First-principles data

formula; space group; case; method; remark; result; experiment
SnGe; Pmma; -; rSCAN; -; density of states within about 0.4 eV of the Fermi energy 0.084 states/eV per atom; -
SnGeSb2Te5 (010); Cm; 6.1 Å thick layer; MACE-MPA-0 (machine-learned potential); -; surface formation energy 0.08 J m⁻²; -
InSn3; I4/mmm; -; revPBE; -; computed electronic band gap 0.00 eV; -
YGaN2; P-4m2; -; GGA-PBEsol; -; "cell length a 3.457 Å; lattice parameter c 4.833 Å"; -
HfTiTe4; P-3m1; neutral Hf vacancy (V_Hf), 24-atom simulation cell, with respect to the elemental phases; GGA-PBEsol; doubtful: it includes the strain energy of another functional's geometry; ΔE_f 4.40 eV; -
TiTaO4 (110); I4_1md; 7.1 Å thick layer; GGA-PBE; -; magnetic moment 0.03 μ_B/atom; -
In2GaAlSb4; Pmm2; Zn substituting for Ga (Zn_Ga), sublattice concentration 1/4; PET-OMat-S+D3(BJ) (machine-learned potential); -; ΔE_sub 0.29 eV; -
In2Te2S; Cm; -; GGA-PBE; -; "cell length a 14.33 Å; lattice constant b 4.262 Å; lattice parameter c 6.188 Å; D_calc 4.944 g cm⁻³; average distance from each atom to its closest neighbor 2.661 Å; cell angle beta (conventional cell) 113.3 deg"; -
CSi5; C2/m; -; r²SCAN; -; density of states within about 0.4 eV of the Fermi energy 0.120 states/eV per atom; -
SrZnAlSi2 (11-20); P3m1; 4.2 Å thick layer; PBE+D4; -; density of states within about 0.2 eV of the Fermi energy 1.016 states/eV per atom; -
TiWSi4; F222; -; GGA-PBEsol; -; density of states within about 0.2 eV of the Fermi energy 0.332 states/eV per atom; -
BaCuInH6; F-43m; -; GGA-PBEsol; -; average volume per atom 12.6 Å^3/atom; -
TiTaCN; R3m; neutral Ti vacancy (V_Ti), 28-atom supercell; GGA-PBEsol; -; density of states within about 0.4 eV of the Fermi energy 0.265 states/eV per atom; -
CdZn3O4; P3m1; -; MACE-MPA-0 (machine-learned potential); -; average volume per atom 13.5 Å^3/atom; -
VMo3; Cmmm; -; GGA-PBEsol; without LO-TO splitting; ω_max(Γ) 286 cm^-1; -
rock-salt TiC; Fm-3m; (001) surface, 6.4 Å film; GGA-PBEsol; -; surface formation energy 1.95 J m⁻²; TiC (Fm-3m): mean surface energy = 1.19 J/m² (face)
rutile HfO2 (001); -; 4.8 Å thick layer; GGA-PBEsol; -; "average distance from each atom to its closest neighbor 1.989 Å; film thickness (nucleus to nucleus) 3.073 Å; shortest nearest-neighbor distance 1.969 Å"; -
rhombohedral YOF (0001); R-3m; 12.5 Å thick layer; HSE06@PBE; -; electron affinity χ 1.26 eV; -
AlGa3Sb4; P-43m; -; GGA-PBEsol; -; heat of formation -0.11 eV per atom; -
FeNiB; Ima2; (010) surface, 7.5 Å film; GGA-PBEsol; -; "average distance from each atom to its closest neighbor 2.029 Å; film thickness (nucleus to nucleus) 6.519 Å; shortest nearest-neighbor distance 1.916 Å"; -
HP3-SiS2 (110); -; 9.7 Å thick layer; GGA-PBEsol; -; electron affinity χ 4.32 eV; -
rock salt ZrN; -; -; WC; -; "density of states within about 0.2 eV of the Fermi energy 0.327 states/eV per atom; average electron speed at the Fermi level 10.35 10⁵ m/s"; -
Sc2S3; C2/m; (010) surface, 5.5 Å film; GGA-PBEsol; -; "average distance from each atom to its closest neighbor 2.462 Å; film thickness (nucleus to nucleus) 3.617 Å; shortest nearest-neighbor distance 2.425 Å"; -
PbGeO4; Cmmm; Sb substituting for Pb (Sb_Pb), sublattice concentration 1/4; GGA-PBE; doubtful; ΔE_sub -2.15 eV; -